First-principles data

Within DFT-r2SCAN, Pt3 Rh1 W1 [C2/c] is found to have a reflectance (450 nm) of 67 %, a reflectance (550 nm) of 68 %, a reflectance (633 nm) of 67 % and a reflectance (650 nm) of 66 %.